Calculated properties

FeNi14Ru in Amm2 by r2SCAN -> magnetisation 0.97 T, spin polarisation at Fermi level -68 %
triclinic KInPuCl5 in P-1, #2 by r²SCAN+rVV10 -> magnetisation 0.23 T
rhombohedral BaLa(BO3)2 in R-3, #148 by r2SCAN -> magnetisation 0.074 T, spin polarisation at Fermi level -100 %
monoclinic Ni2ZrTe3 in P2_1/m, #11 by r²SCAN+rVV10 -> magnetisation 0.063 T, spin polarisation at Fermi level -44 %
orthorhombic K5TiCl8 in Cmmm, #65 by r²SCAN+U+rVV10 -> magnetisation 0.025 T
monoclinic Ag4FeF8 in C2/m, #12 by r²SCAN+U -> magnetisation 0.22 T, spin polarisation at Fermi level 92 %
hexagonal TlNiF3 by r²SCAN+U -> magnetisation 0.11 T; vs measured: saturation moment per atom = 0.084 μB (6H, 77 K)
triclinic CuC10N2H6Br6 in P-1, #2 by r²SCAN+rVV10 -> magnetisation 0.030 T
monoclinic KPuIrO6 in C2/m, #12 by r2SCAN -> magnetisation 0.066 T, spin polarisation at Fermi level 50 %
trigonal Ba3Fe2InO9 in P-3m1, #164 by r²SCAN+U -> magnetisation 0.42 T, spin polarisation at Fermi level 59 %
Nb4V2Mo3 in P-3m1 by r2SCAN -> magnetisation 0.15 T, spin polarisation at Fermi level -34 %
tetragonal Ca5Al3 in I4/mcm, #140 by r2SCAN -> magnetisation 0.006 T, spin polarisation at Fermi level 10 %